First-principles data

(001) CaY2O4 surface (#62), against: GaN
functional: HSE06, as a correction to r2SCAN
E_vac − E_VBM (HSE06): 6.78 eV
E_vac − EC (HSE06): 1.47 eV

fluorite-type NiSi2
functional: r2SCAN, harmonic
r2SCAN frequency of the lowest optical mode at Γ (negative values denote imaginary frequencies): 319 cm-1
r2SCAN maximum zone-center phonon frequency without the nonanalytic correction: 338 cm-1
lowest wavenumber of the cell-doubling phonons calculated with r2SCAN (negative if imaginary): 108 cm-1
wavenumber of the largest imaginary mode at the r²SCAN level (written as negative, 0 if absent): 0 cm-1
maximum phonon energy ħω_max (r²SCAN): 423 cm-1
avg. phonon freq. (DFT, r2SCAN): 283 cm-1